1. α-Al2O3 (R-3c), F on O's site next to Ga on Al's site, charge +1, atom: F with 3 Al at 1.92 to 2.18 Å and 1 Ga at 2.27 Å, part of the defect: r²SCAN ground-state Bader charge of F -0.92 e
2. low quartz (SiO₂), Ge_Si–Fᵢ, charge -1, atom: F with 1 Ge at 1.84 Å, part of the defect: r²SCAN ground-state Bader charge of F -0.78 e